First-principles data

Calculations on the (100) surface of Ti3CN2 in P4/nmm (9.0 Å film) with PBEsol yield a work function of 3.44 eV.
With PBEsol, we obtain for Ti substituting for Si in Fe3Si in Fm-3m (1 in 8) (remark: doubtful) a cell spin magnetic moment of 38.3 μB.
Calculations on CaZnGa₃ in I4mm with r2SCAN yield an E_f of -0.42 eV per atom.
Calculations on ZrGa₂Al₃(001) surface in C2/c (11.7 Å film) with r2SCAN yield a surface energy per unit area of 0.81 J/m2.
Calculations on Pb₂Bi₂S₅ in P3̄m1 with v2-sregTM (remark: doubtful) yield a hole eff. mass (directional harmonic avg.) of 0.938 mₑ.
With HSE06, we obtain for a (110)-oriented film of YPdNiIn (about 9 Å thick, with Tl for the outermost In) a work function of 3.41 eV.
Calculations on a (001)-oriented film of SrMgZn (about 8 Å thick (on the ordered crystal's own axes)) with optPBE-vdW yield a work function of 2.60 eV.
Calculations on Ca on the Ti site (CaTi) in LN-type ZnTiO₃ (1 in 8) with PBEsol yield a ΔE_sub of 5.44 eV.
With LDA, we obtain for Y2FeAl2Ga4 in I4/mmm (remark: doubtful: it includes the strain energy of another functional's geometry) a mixing enthalpy with respect to Fm3̄m Y₂FeGa₆ and Fm3̄m Y₂FeAl₆ of 3.922 meV per atom.
With GAM, we obtain for BaZnSn in P6₃/mmc a computed bandgap of 0.00 eV.
Calculations on a neutral missing Ra atom (VRa) in RaAg₂SnSe₄ in I222 (32-atom cell, from the pure elements) with PET-MAD-S 1.6 (machine-learned potential) yield a formation energy of 5.98 eV.
With r2SCAN+SOC, we obtain for ordered Ba₀.₇₅Sr₀.₂₅(001) surface in Cmcm (6.8 Å film) (remark: doubtful: it includes the strain energy of another functional's geometry) a surface energy per unit area of 0.33 J/m2.
With OFR2, we obtain for Au on the Co site (AuCo) in Heusler TaCo₂Al (1 in 16) a DOS near EF (about ±0.4 eV) of 0.323 states/eV per atom, a spin polarization near EF of 9.87 %, a cell spin magnetic moment of 17.3 μB and a maximum local spin moment of 1.189 μB.
With HSE06, we obtain for vanadium on the Ti site in Li₂Ag₂TiS₄ in I4̄2m (1 in 4) a computed maximum bandgap in the neighbourhood of the Fermi energy of 1.847 eV, a computed E_gap (HOMO-LUMO) of 1.847 eV, a cell spin magnetic moment of 1 μB and a maximum local spin moment of 0.990 μB.
Calculations on the (100) surface of Sr3GeO in Pnma (7.1 Å film) with HSE06 yield an ionization potential of 2.12 eV.
With r2SCAN, we obtain for Mn on the Pt site (MnPt) in A15 Nb₃Pt in Pm3̄n (1 in 8) a DOS near EF (about ±0.4 eV) of 0.947 states/eV per atom.
Calculations on Sb on the Te site (SbTe) (site 1 of 2) in Hf₄SnSe₈Te₂ in P3m1 (1 in 6) with MVS yield a DOS near EF (about ±0.4 eV) of 0.090 states/eV per atom.
Calculations on BiAs₂SbSe₂Te₄ in Pm with HSE06+D3 yield a computed bandgap of 0.57 eV.
With PBEsol, we obtain for Zn₂NBr(100) surface in Pna2₁ (9.3 Å film) a surface energy per unit area of 0.66 J/m2.
Calculations on a neutral Ba interstitial in BaMg4Ge3 in P4/mmm (32-atom cell) with optB86b-vdW yield a DOS near EF (about ±0.4 eV) of 0.211 states/eV per atom.
With PET-OMat-S (machine-learned potential), we obtain for P on the N site (PN) (site 2 of 5) in In₃Ga₃N₅As in P3m1 (1 in 20) a ΔE_sub of 0.95 eV.
Calculations on a neutral Ba vacancy in BaRhCu2 in R3m (32-atom cell, from the pure elements) with SG4 (remark: doubtful: it includes the strain energy of another functional's geometry) yield a formation energy of 3.28 eV.
With DD-r2SCANH, we obtain for NbOBrI₂ in C2 a computed maximum bandgap in the neighbourhood of the Fermi energy of 2.243 eV and a computed E_gap (HOMO-LUMO) of 2.243 eV.
Calculations on K₂Li₂ThS₄ in C2/m with GAM (remark: doubtful: it includes the strain energy of another functional's geometry) yield an E_f of -1.36 eV per atom.